| Crystal | Case | Functional | Remark | Result |
|---|---|---|---|---|
| CF<sub>3</sub>/Ru(0001) | - | r2SCAN+rVV10//rev-vdW-DF2 | the same calculation in rev-vdW-DF2 missed its lab check | E<sub>f</sub> [HF(g)/CH<sub>4</sub>(g)/H<sub>2</sub>(g) reference] 2.03 eV |
| atomic N adsorbed on Mo(321) precovered with 9.0 C per nm² | 1.11 nm² cell | RPBE//rev-vdW-DF2 | the same calculation in rev-vdW-DF2 missed its lab check on clean surfaces; the surface itself rearranges; the search may have missed a lower arrangement of the layer; may include a further rebuilding of the surface | ΔE<sub>f</sub> [NH<sub>3</sub>(g)/H<sub>2</sub>(g) reference] -0.11 eV; ΔE<sub>ads</sub> relative to the clean surface (positive = weaker adsorption) 0.39 eV |
| single water molecule incorporated molecularly or as two hydroxyl groups in melt-quenched amorphous InGaZnO<sub>4</sub> (270 K/ps) | at a site beside a void where it rests at charge 0 as two hydroxyls, with O bonded to Ga at 1.85 Å, In at 2.09 Å, and O bonded to Zn at 1.96 Å, Zn at 2.01 Å, Zn at 2.15 Å, Fermi level at the conduction band minimum, against water vapour | DFT-HSE06 | a learned potential made the glass; not checked against measurements, and a related check on crystals missed; without dispersion; one site in one model | formation energy in charge state 0 -1.84 eV |